[r²SCAN] WMo2Te2O15 (space group Cc): ion-clamped dielectric constant = 5.56, frequency of the lowest-lying optical mode = 70 cm-1, highest optical phonon frequency for q → 0 including the nonanalytic term = 1040 cm-1, maximum principal refractive index n_max = 2.46, largest principal component of the Born dynamical charge on molybdenum = 8.89 e
[r²SCAN+rVV10] K3BeF5 (space group I4/mcm, #140): theoretical energy gap = 7.4 eV
[r²SCAN] Mg2OsH6 (space group P-3m1): V/N = 11 Å3/atom
[r²SCAN+rVV10] CsNi2Se3 (space group R-3m, #166): frequency of the lowest-lying optical mode = 50 cm-1, highest optical phonon frequency for q → 0 including the nonanalytic term = 294 cm-1
[DD-RSH-CAM] CaMg5P4 (space group P-3m1, #164): theoretical energy gap = 2.1 eV
[r²SCAN+D4] NSF3 (space group P63mc): formation energy = -0.9 eV atom⁻¹
[r²SCAN+rVV10] SrLaCrS4 (space group I4mm, #107): electron effective mass = 0.48 m₀
[HSE06] potassium oxide (K2O) (space group P-62m, #189): theoretical energy gap = 3.5 eV